{"formula": "Al_4 supported on the 0.25 ML (2×2) phase of hcp-bound O on Ru(0001)", "case": "unreacted with the surface", "xc": "r2SCAN+rVV10", "remark": "this method missed its lab check; a larger cell may hold a lower, longer shape; rests on an intact structure that is metastable against reacting with the surface; the slab's magnetism may be an artefact", "energy of the heaped or upright form less the flat-lying form [eV]": 0.96}
{"formula": "2-atom Au cluster on bare W-terminated WC(0001)", "case": "unreacted with the surface", "xc": "RPBE", "remark": "the same calculation in r2SCAN+rVV10 missed its lab check", "energy of the heaped or upright form less the flat-lying form [eV]": 1.16}
{"formula": "Pt_6 cluster on the clean TiN(100) surface", "case": "unreacted with the surface", "xc": "DFT (PBEsol)", "remark": "the same calculation in r2SCAN+rVV10 missed its lab check; a larger cell may hold a lower, longer shape", "energy of the heaped or upright form less the flat-lying form [eV]": -0.89}
{"formula": "a 6-atom Al cluster on bare MgO(100)", "case": "unreacted with the surface", "xc": "rev-vdW-DF2", "remark": "the same calculation in r2SCAN+rVV10 missed its lab check", "energy of the heaped or upright form less the flat-lying form [eV]": 0.14}
{"formula": "a 4-atom Ni cluster on monolayer MoS2", "case": "unreacted with the surface", "xc": "rev-vdW-DF2", "remark": "the same calculation in r2SCAN+rVV10 missed its lab check", "energy of the heaped or upright form less the flat-lying form [eV]": 0.45}
{"formula": "6-atom Ti nucleus on a Ta(110) substrate", "case": "unreacted with the surface", "xc": "RPBE", "remark": "the same calculation in r2SCAN+rVV10 missed its lab check", "energy of the heaped or upright form less the flat-lying form [eV]": 1.37}
{"formula": "Pt_6 cluster on the clean m-HfO2(-111) surface", "case": "unreacted with the surface", "xc": "DFT (PBEsol)", "remark": "the same calculation in r2SCAN+rVV10 missed its lab check; rests on an intact structure that is metastable against reacting with the surface; the flat form isn't level", "energy of the heaped or upright form less the flat-lying form [eV]": -0.47}
{"formula": "a 3-atom Sb cluster on bare tetragonal W2N(001), of the β-Mo2N type", "case": "unreacted with the surface", "xc": "r2SCAN+rVV10", "remark": "this method missed its lab check; the slab's magnetism may be an artefact; the surface is metastable, as it has a lower form", "energy of the heaped or upright form less the flat-lying form [eV]": 3.27}
{"formula": "4-atom Mo nucleus on a Pt(111) substrate", "case": "unreacted with the surface", "xc": "r2SCAN+rVV10", "remark": "this method missed its lab check; the program warned about an electronic state", "energy of the heaped or upright form less the flat-lying form [eV]": 1.57}
{"formula": "Sb_3 cluster on the clean AlN(10-10) surface", "case": "unreacted with the surface", "xc": "DFT (PBEsol)", "remark": "the same calculation in r2SCAN+rVV10 missed its lab check", "energy of the heaped or upright form less the flat-lying form [eV]": 1.43}
{"formula": "a 4-atom Cu cluster on bare Si(100), with buckled dimers (p(2×2))", "case": "unreacted with the surface", "xc": "rev-vdW-DF2", "remark": "the same calculation in r2SCAN+rVV10 missed its lab check; an atom lies within the surface", "energy of the heaped or upright form less the flat-lying form [eV]": 0.34}
{"formula": "a 3-atom Ag cluster on W(110)", "case": "unreacted with the surface", "xc": "DFT (PBEsol)", "remark": "the same calculation in r2SCAN+rVV10 missed its lab check; the heaped form may be barely stable, or a saddle", "energy of the heaped or upright form less the flat-lying form [eV]": 1.37}
{"formula": "a 5-atom Ti cluster on bare θ-TaN(0001), ending in Ta", "case": "unreacted with the surface", "xc": "DFT (PBEsol)", "remark": "the same calculation in r2SCAN+rVV10 missed its lab check", "energy of the heaped or upright form less the flat-lying form [eV]": 1.80}
{"formula": "6-atom Au nucleus on a Ti(0001) substrate", "case": "unreacted with the surface", "xc": "r2SCAN+rVV10", "remark": "this method missed its lab check; the slab's magnetism may be an artefact", "energy of the heaped or upright form less the flat-lying form [eV]": 1.25}
{"formula": "5-atom Ag cluster on clean beta-phase Si3N4(0001)", "case": "unreacted with the surface", "xc": "rev-vdW-DF2", "remark": "the same calculation in r2SCAN+rVV10 missed its lab check; the surface is metastable, as it has a lower form; the flat form isn't level", "energy of the heaped or upright form less the flat-lying form [eV]": 0.00}
{"formula": "3-atom rhenium nucleus on the clean α-Al2O3(0001) surface", "case": "unreacted with the surface", "xc": "DFT (PBEsol)", "remark": "the same calculation in r2SCAN+rVV10 missed its lab check", "energy of the heaped or upright form less the flat-lying form [eV]": 0.14}